According to r²SCAN+rVV10, 62.8HfO2-30.9TiO2-6.4Y2O3 glass (mol%) (remark: a learned potential made the glass) has a mass density of 7.54 g/cm^3.
According to r²SCAN+rVV10, Si0.6Mg0.4O0.702N0.598 glass (remark: a learned potential made the glass) has a mass density of 2.89 g/cm^3.